First-principles data

We ran DFT (LDA) on the (100) surface plane of tetragonal CaFeIrP₂ (I-4m2, tetragonal) (5.8 Å thin film) (remark: doubtful: the cells may differ in a second way, such as a distortion that only some of them made, so their differences needn't come from the stated change) and found that its electron work function is 4.10 eV. When a neutral Cr vacancy in CrTi2ZrN4 (I4/mmm) (32-atom cell) is calculated with DFT-r2SCAN, the mean outward relaxation of the nearest neighbours around the defect is 0.088 angstrom and the maximum host-atom displacement is 0.122 angstrom. When epsilon-FeSi-type NiSi is calculated with r²SCAN-L, the near-Fermi-level density of states (DOS, window half-width ≈ 0.4 eV) is 0.353 states/eV per atom. We ran DFT-HSE06 on Si replacing P in monoclinic In₂Ga₂PAs₃ (C2, monoclinic) (1 in every 4 substituted) and found that its calculated largest E_g near the Fermi energy is 0.820 eV and its calculated E_gap (HOMO-LUMO) is 0.000 eV. We ran HISS on a sheet of InGeS3 (C2/m) (2 layers) and found that its calculated min. direct gap is 2.167 eV. When the (110) surface plane of cubic RhGaSb (F-43m, cubic) (6.5 Å thin film) is calculated with DFT-r2SCAN, the mean nearest-neighbor separation is 2.589 angstrom, the slab thickness between the outermost nuclei is 4.556 angstrom and the closest atom–atom distance is 2.520 angstrom. When the (110) surface plane of tetragonal Ti₂WCu (P4/mmm, tetragonal) (8.9 Å thin film) is calculated with r²SCAN+SOC, the surface energy is 2.34 J/m^2. We ran DFT-HSE06 on trigonal Ca₂Cu₃ (P-3m1, trigonal) and found that its calculated band gap E_g is 0.00 eV. We ran DFT-HSE06 on the (010) surface of Hg3Zn2Te5 (Imm2) (11.2 Å film) and found that its mean nearest-neighbor separation is 2.702 angstrom, its slab thickness between the outermost nuclei is 9.180 angstrom and its closest atom–atom distance is 2.641 angstrom. When I replacing Te (site 3 of 3) in monoclinic MgZn₂Te₃ (Cc, monoclinic) (1 in every 18 substituted) is calculated with DFT-HSE06, the calculated largest E_g near the Fermi energy is 2.319 eV and the calculated E_gap (HOMO-LUMO) is 0.000 eV. When tetragonal Be₂Zn₃SSe₄ (I-4m2, tetragonal) is calculated with SevenNet-l3i5 (machine-learned potential), the Voigt–Reuss–Hill shear modulus is 31.75 GPa, the modulus of elasticity (Hill average) is 82.76 GPa, the elastic stiffness constant C11 is 116.9 GPa, the elastic stiffness constant C12 is 34.31 GPa, the elastic stiffness constant C13 is 56.47 GPa and the elastic stiffness constant C33 is 103.3 GPa. When monoclinic Sc₂Zr₂O₇ (C2/m, monoclinic) is calculated with rigid-ion Morse (force field), the volume per atom is 15.1 Å³ per atom.